| crystal | symmetry | case | functional | remark | lattice thermal conductivity at 300 K (1e17 defects/cm³) [W/(m K)] | lattice thermal conductivity at 300 K (1e18 defects/cm³) [W/(m K)] | lattice thermal conductivity at 300 K (1e19 defects/cm³) [W/(m K)] | lattice thermal conductivity at 300 K (1e20 defects/cm³) [W/(m K)] |
|---|---|---|---|---|---|---|---|---|
| 3C-SiC | F-43m | I on C's site, charge +1, no free-carrier scattering | r2SCAN + T-matrix and Boltzmann transport | this method missed its lab check on dopants that give free carriers; the defect's scattering is probably a little low; may not be converged in the phonon mesh | 502 | 481 | 385 | 180 |